Computed values

crystal & space group & case & method & remark & isotropic ¹⁷O hyperfine constant A$_{iso}$ [MHz] & ¹⁷O dipolar hyperfine coupling T (A∥ = a$_{iso}$ + 2T) [MHz] & quadrupolar coupling constant χ of oxygen-17 [MHz] & Voronoi atomic spin population ρ [electrons] \\
\hline
monoclinic ZrO2 & P21/c & Ca on Zr's site next to Ta on Zr's site, charge 0, spin 1/2, about C1 symmetry, nucleus: O with 3 Zr at 2.06 to 2.23 Å, 2.61 Å from the atom with the most spin & DD-PBE0 on HSE06 geometries & this charge is never the stable one & -15.0 & -13.4 & -1.77 & 0.078 \\
alpha-Al$_2$O$_3$ & - & zinc–zinc defect pair (Zn$_{\mathrm{Al}}$–Zn$_{\mathrm{Al}}$), charge -1, spin 1/2, about C1 symmetry, nucleus: O with 3 Al at 1.82 to 1.93 Å and 1 Zn at 1.92 Å, 3.91 Å from the atom with the most spin & DD-PBE0 on HSE06 geometries & HSE06, which gave the structure, may spread the hole too far & -9.46 & -6.19 & 2.30 & 0.034 \\